Tl2SnTe3 (Pnma); r²SCAN; density 7.11 g/cm³; energy above competing phases -16 meV/atom; cohesive energy 2.70 eV/atom [observed: density = 7.6 g/cm³ (orthorhombic, calculated from lattice parameters, X-ray density)]
Cd4SeS3 (R3m); r²SCAN; density 4.95 g/cm³; energy above competing phases 8 meV/atom; cohesive energy 2.75 eV/atom
Cu3Ga (P63/mmc); revTPSS; density 9.05 g/cm³; states at Fermi level 0.31 per eV per atom
Bi₄CdSe₇ (C2/m); r2SCAN+rVV10; density 7.41 g/cm³; energy above competing phases 10 meV/atom; cohesive energy 3.01 eV/atom
ordered Cd₀.₈Zn₀.₂O (R3m); r²SCAN; density 6.44 g/cm³; energy above competing phases 110 meV/atom; cohesive energy 3.22 eV/atom
ZrNi6Si6 (P6/mmm); r²SCAN; density 6.46 g/cm³; energy above competing phases 71 meV/atom; cohesive energy 5.29 eV/atom; states at Fermi level 0.63 per eV per atom
CdI2-type germanium diiodide (P3̄m1); optB86b-vdW; density 5.09 g/cm³; energy above competing phases -132 meV/atom
BaAuSi (P6̄m2); r²SCAN; density 7.37 g/cm³; energy above competing phases 48 meV/atom; cohesive energy 4.04 eV/atom; states at Fermi level 0.64 per eV per atom
Pt₃S₂ (P1), NM calculation; r²SCAN; density 12.63 g/cm³; cohesive energy 4.75 eV/atom; states at Fermi level 0.235 per eV per atom
Pr₃Pt₄ (R3̄); r²SCAN; density 12.51 g/cm³; energy above competing phases 17 meV/atom; states at Fermi level 0.44 per eV per atom
Fe₅Al₆ (Immm), NM calculation; r²SCAN; density 5.35 g/cm³; cohesive energy 4.10 eV/atom; states at Fermi level 1.351 per eV per atom
Mg3ZnTe4 (P-43m); r2SCAN+rVV10; density 4.20 g/cm³; energy above competing phases 15 meV/atom; cohesive energy 3.03 eV/atom